β-CuI (P-3m1, #164) by r2SCAN+D4 -> shear elastic modulus 11 GPa, elastic modulus (E) 28 GPa
KNaBaCu4O8 (Pmmn) by r2SCAN+U -> shear elastic modulus 22 GPa, elastic modulus (E) 59 GPa
monoclinic KGd(CO3)2 (C2/c, #15) by r2SCAN -> shear elastic modulus 25 GPa, elastic modulus (E) 65 GPa
Fe2RhBO6 (P21/c) by r2SCAN+U -> shear elastic modulus 94 GPa, elastic modulus (E) 246 GPa
CaCu4P2 (P42/mnm) by PBEsol -> shear elastic modulus 63 GPa, elastic modulus (E) 161 GPa
cubic La4IrIn12 (Im-3m, #229) by r2SCAN -> shear elastic modulus 42 GPa, elastic modulus (E) 103 GPa
monoclinic La3Y2Hf5N10 (C2/m, #12) by r2SCAN -> shear elastic modulus 137 GPa, elastic modulus (E) 336 GPa
tetragonal BeZr2SiTe2 (P-4m2, #115) by r2SCAN -> shear elastic modulus 29 GPa, elastic modulus (E) 69 GPa
cubic Mg2C (Fm-3m, #225) by r2SCAN -> shear elastic modulus 89 GPa, elastic modulus (E) 205 GPa
monoclinic Cs3TlW2S8 (Pc, #7) by r2SCAN+rVV10 -> shear elastic modulus 9 GPa, elastic modulus (E) 22 GPa
tetragonal Zr3C2N (P4/nmm, #129) by r2SCAN -> shear elastic modulus 178 GPa, elastic modulus (E) 428 GPa
hexagonal HfZr2WC4 (P6_3mc, #186) by r2SCAN -> shear elastic modulus 196 GPa, elastic modulus (E) 473 GPa
CsSc3O5 (Cmcm) by r2SCAN -> shear elastic modulus 34 GPa, elastic modulus (E) 90 GPa
ZnMn12Al7Si11O44(AsO4) (P1) by r2SCAN+U -> shear elastic modulus 87 GPa, elastic modulus (E) 223 GPa
PdPt3Sn4 (P-3m1) by r2SCAN -> shear elastic modulus 45 GPa, elastic modulus (E) 123 GPa
orthorhombic NbPdTe5 (Pnma, #62) by r2SCAN+rVV10 -> shear elastic modulus 16 GPa, elastic modulus (E) 41 GPa
Ti9Hg2C6F4 (P-31m) by PBEsol -> shear elastic modulus 35 GPa, elastic modulus (E) 90 GPa
monoclinic Bi2Cd3OF10 (Pm, #6) by r2SCAN+rVV10 -> shear elastic modulus 32 GPa, elastic modulus (E) 85 GPa
tetragonal YNi4Sb2 (I4/mcm, #140) by r2SCAN -> shear elastic modulus 36 GPa, elastic modulus (E) 99 GPa
cubic IrPS (P2_13, #198) by r2SCAN+rVV10 -> shear elastic modulus 141 GPa, elastic modulus (E) 346 GPa
hexagonal YNb4S8 (P6_3/mmc, #194) by r2SCAN -> shear elastic modulus 48 GPa, elastic modulus (E) 119 GPa
hexagonal Ba3Ta6Si4O26 (P-62m, #189) by r2SCAN -> shear elastic modulus 83 GPa, elastic modulus (E) 199 GPa
Mo2O5 (Pmmn) by r2SCAN+U -> shear elastic modulus 46 GPa, elastic modulus (E) 122 GPa
tetragonal Ta3Co2Hg2 (I4/mmm, #139) by r2SCAN -> shear elastic modulus 40 GPa, elastic modulus (E) 109 GPa